Tl2Li4CTe (R-3m)
functional: LAK
density of states within about 0.2 eV of the Fermi energy: 0.259 states/eV per atom

Ag3Ni (I4/mmm)
functional: DFT-LDA
remark: doubtful
density of states within about 0.2 eV of the Fermi energy: 0.459 states/eV per atom

CuSi2 (I4/mcm)
functional: optB86b-vdW
density of states within about 0.2 eV of the Fermi energy: 0.409 states/eV per atom

Sc4GeAlC2 (P-6m2), -3% strain applied along the [0001] axis
functional: GGA-PBEsol
density of states within about 0.2 eV of the Fermi energy: 0.474 states/eV per atom

Sr2VSnS6 (P-3m1), at 3 GPa
functional: GGA-PBEsol
density of states within about 0.2 eV of the Fermi energy: 0.320 states/eV per atom
spin polarization around the Fermi energy: 90.83 %
largest local spin magnetic moment μ_spin: 1.038 μ_B

MoHfCN (P3m1), -3% equibiaxial strain in (0001), other strain components zero
functional: GGA-PBEsol
density of states within about 0.2 eV of the Fermi energy: 0.337 states/eV per atom
average Fermi velocity: 3.726 10⁵ m/s
strain energy: 49.19 meV/atom
avg. in-plane stress (+ = tension): -24.99 GPa

SnMnCu2 (Cmcm), (100) plane strained biaxially by -2.25%
functional: DFT-LDA
density of states within about 0.2 eV of the Fermi energy: 0.479 states/eV per atom
spin polarization around the Fermi energy: -28.15 %
largest local spin magnetic moment μ_spin: 3.786 μ_B
expt.: unstrained SnMnCu2 (Heusler, Fm-3m): ordered moment = 4.1 μB (for Mn)

GeSb2SeTe3 (R3m), (0001) plane strained biaxially by +1.6%
functional: GGA-PBE
remark: doubtful
density of states within about 0.2 eV of the Fermi energy: 0.304 states/eV per atom